First-principles data

formula & space group & system & theory & result \\
\hline
LiGaS$_2$ & R3m, No. 160 & - & PBE & lattice parameter a 3.824 Å; cell length c 19.45 Å \\
Ti$_3$Co$_3$Ge$_2$Si & P3, No. 143 & - & r2SCAN & lattice parameter a 6.056 Å; cell length c 3.750 Å \\
TiTaSi$_4$ & F222, No. 22 & Ge-for-Si substitution (14-fold site), 1 out of 24 & r2SCAN & lattice parameter a 4.800 Å; cell length b 8.312 Å; cell length c 8.583 Å; average bond length at the dopant site (14 nearest neighbors) 2.854 Å; lattice volume change on a per-atom basis 0.498 % \\
FeB-type YNi & Pnma & La substituting for Y, 1 in 16 & r2SCAN & lattice parameter a 7.193 Å; cell length b 4.092 Å; cell length c 5.500 Å; average bond length at the dopant site (7 nearest neighbors) 2.951 Å; lattice volume change on a per-atom basis 0.774 % \\